Calculations on free carriers (electrons) in intermetallic CaZnPb [P6$_{3}$mc] with r2SCAN with spin–orbit coupling (remark: The undoped crystal's own electrons and holes change the coefficient by 10 μV/K or more up to 10²¹ per cm³ at 300 K, up to 10²¹ at 600 K and up to 10²¹ at 900 K, and the second set's often at heavier doping and lower temperature too. Those values hang on the overlap, and on giving electrons and holes the same relaxation time. r2SCAN can close a real gap. HSE06 gives these bands no gap) yield a Seebeck coefficient α for a doping density of 1e+18/cm³ at 600 K of -54 μV K⁻¹, a Seebeck coefficient α for a doping density of 1e+19/cm³ at 600 K of -54 μV K⁻¹, a Seebeck coefficient α for a doping density of 1e+20/cm³ at 600 K of -57 μV K⁻¹ and a Seebeck coefficient α for a doping density of 1e+21/cm³ at 600 K of -52 μV K⁻¹. Calculations on p-type carriers in hafnium titanium palladium arsenide HfTi$_{2}$Pd$_{4}$As$_{4}$ [Pm] with r2SCAN with spin–orbit coupling (remark: The undoped crystal's own electrons and holes change the coefficient by 10 μV/K or more up to 10²⁰ per cm³ at 300 K, up to 10²¹ at 600 K and up to 10²¹ at 900 K, and the second set's often at heavier doping and lower temperature too. Those values, of which some even have their sign reversed, hang on the overlap, and on giving electrons and holes the same relaxation time. r2SCAN can close a real gap. HSE06 gives these bands no gap) yield a Seebeck coefficient α for a doping density of 1e+18/cm³ at 600 K of 12 μV K⁻¹, a Seebeck coefficient α for a doping density of 1e+19/cm³ at 600 K of 13 μV K⁻¹, a Seebeck coefficient α for a doping density of 1e+20/cm³ at 600 K of 20 μV K⁻¹ and a Seebeck coefficient α for a doping density of 1e+21/cm³ at 600 K of 54 μV K⁻¹. Calculations on free carriers (electrons) in Ca$_{6}$Se$_{5}$S [C2/m] with HSE06 with spin–orbit coupling yield a Seebeck coefficient α for a doping density of 1e+18/cm³ at 600 K of -579 μV K⁻¹, a Seebeck coefficient α for a doping density of 1e+19/cm³ at 600 K of -382 μV K⁻¹, a Seebeck coefficient α for a doping density of 1e+20/cm³ at 600 K of -193 μV K⁻¹ and a Seebeck coefficient α for a doping density of 1e+21/cm³ at 600 K of -54 μV K⁻¹. With HSE06 with spin–orbit coupling, we obtain for p-type carriers in copper hafnium telluride Cu$_{4}$HfTe$_{4}$ [I$\bar{4}$2m] a Seebeck coefficient α for a doping density of 1e+18/cm³ at 600 K of 653 μV K⁻¹, a Seebeck coefficient α for a doping density of 1e+19/cm³ at 600 K of 456 μV K⁻¹, a Seebeck coefficient α for a doping density of 1e+20/cm³ at 600 K of 275 μV K⁻¹ and a Seebeck coefficient α for a doping density of 1e+21/cm³ at 600 K of 129 μV K⁻¹. With r2SCAN with spin–orbit coupling, we obtain for p-type carriers in C$_{10}$H$_{26}$IKN$_{2}$O$_{6}$ [P$\bar{1}$] (remark: The holes are so heavy that they may hop rather than move in bands, which the calculation assumes) a Seebeck coefficient α for a doping density of 1e+18/cm³ at 600 K of 772 μV K⁻¹, a Seebeck coefficient α for a doping density of 1e+19/cm³ at 600 K of 573 μV K⁻¹, a Seebeck coefficient α for a doping density of 1e+20/cm³ at 600 K of 374 μV K⁻¹ and a Seebeck coefficient α for a doping density of 1e+21/cm³ at 600 K of 171 μV K⁻¹. Calculations on free carriers (electrons) in strontium titanium oxide (SrTiO$_{3}$) [P2$_{1}$/m] with r2SCAN with spin–orbit coupling (remark: The electrons are so heavy that they may hop rather than move in bands, which the calculation assumes) yield a Seebeck coefficient α for a doping density of 1e+18/cm³ at 600 K of -820 μV K⁻¹, a Seebeck coefficient α for a doping density of 1e+19/cm³ at 600 K of -622 μV K⁻¹, a Seebeck coefficient α for a doping density of 1e+20/cm³ at 600 K of -424 μV K⁻¹ and a Seebeck coefficient α for a doping density of 1e+21/cm³ at 600 K of -230 μV K⁻¹. Calculations on free carriers (electrons) in hafnium nitride bromide (HfNBr) [Pmmn] with r2SCAN with spin–orbit coupling yield a Seebeck coefficient α for a doping density of 1e+18/cm³ at 600 K of -556 μV K⁻¹, a Seebeck coefficient α for a doping density of 1e+19/cm³ at 600 K of -357 μV K⁻¹, a Seebeck coefficient α for a doping density of 1e+20/cm³ at 600 K of -161 μV K⁻¹ and a Seebeck coefficient α for a doping density of 1e+21/cm³ at 600 K of -24 μV K⁻¹. Calculations on free carriers (electrons) in WMo$_{2}$Se$_{2}$S$_{4}$ [P3m1] with r2SCAN with spin–orbit coupling (remark: The undoped crystal's own electrons and holes change the coefficient by 10 μV/K or more up to 10¹⁹ per cm³ at 900 K, and the second set's often at heavier doping and lower temperature too. Those values hang on the gap, and on giving electrons and holes the same relaxation time. r2SCAN usually makes a gap too narrow. HSE06 gives these bands a gap of 1.08 eV) yield a Seebeck coefficient α for a doping density of 1e+18/cm³ at 600 K of -563 μV K⁻¹, a Seebeck coefficient α for a doping density of 1e+19/cm³ at 600 K of -367 μV K⁻¹, a Seebeck coefficient α for a doping density of 1e+20/cm³ at 600 K of -174 μV K⁻¹ and a Seebeck coefficient α for a doping density of 1e+21/cm³ at 600 K of -79 μV K⁻¹. Calculations on p-type carriers in silver bismuth oxide AgBiO$_{2}$ [P2$_{1}$/m] with r2SCAN with spin–orbit coupling yield a Seebeck coefficient α for a doping density of 1e+18/cm³ at 600 K of 740 μV K⁻¹, a Seebeck coefficient α for a doping density of 1e+19/cm³ at 600 K of 542 μV K⁻¹, a Seebeck coefficient α for a doping density of 1e+20/cm³ at 600 K of 346 μV K⁻¹ and a Seebeck coefficient α for a doping density of 1e+21/cm³ at 600 K of 167 μV K⁻¹. Calculations on free carriers (electrons) in spodiosite-type Ca$_{2}$(PO$_{4}$)Cl with r2SCAN with spin–orbit coupling yield a Seebeck coefficient α for a doping density of 1e+18/cm³ at 600 K of -509 μV K⁻¹, a Seebeck coefficient α for a doping density of 1e+19/cm³ at 600 K of -314 μV K⁻¹, a Seebeck coefficient α for a doping density of 1e+20/cm³ at 600 K of -137 μV K⁻¹ and a Seebeck coefficient α for a doping density of 1e+21/cm³ at 600 K of -42 μV K⁻¹. With r2SCAN with spin–orbit coupling, we obtain for p-type carriers in calcium silver silicide Ca$_{2}$AgSi$_{3}$ [Fmmm] (remark: The undoped crystal's own electrons and holes change the coefficient by 10 μV/K or more up to 10²¹ per cm³ at 300 K, up to 10²¹ at 600 K and up to 10²¹ at 900 K, and the second set's often at heavier doping and lower temperature too. Those values, of which some even have their sign reversed, hang on the overlap, and on giving electrons and holes the same relaxation time. r2SCAN can close a real gap. HSE06 gives these bands no gap) a Seebeck coefficient α for a doping density of 1e+18/cm³ at 600 K of -10 μV K⁻¹, a Seebeck coefficient α for a doping density of 1e+19/cm³ at 600 K of -10 μV K⁻¹, a Seebeck coefficient α for a doping density of 1e+20/cm³ at 600 K of -9 μV K⁻¹ and a Seebeck coefficient α for a doping density of 1e+21/cm³ at 600 K of 1 μV K⁻¹. With r2SCAN with spin–orbit coupling, we obtain for p-type carriers in AuAsSe [Pca2$_{1}$] (remark: The undoped crystal's own electrons and holes change the coefficient by 10 μV/K or more up to 10¹⁹ per cm³ at 600 K and up to 10¹⁹ at 900 K, and the second set's often at heavier doping and lower temperature too. Those values, of which some even have their sign reversed, hang on the gap, and on giving electrons and holes the same relaxation time. r2SCAN usually makes a gap too narrow. HSE06 gives these bands a gap of 0.71 eV) a Seebeck coefficient α for a doping density of 1e+18/cm³ at 600 K of 196 μV K⁻¹, a Seebeck coefficient α for a doping density of 1e+19/cm³ at 600 K of 424 μV K⁻¹, a Seebeck coefficient α for a doping density of 1e+20/cm³ at 600 K of 245 μV K⁻¹ and a Seebeck coefficient α for a doping density of 1e+21/cm³ at 600 K of 76 μV K⁻¹.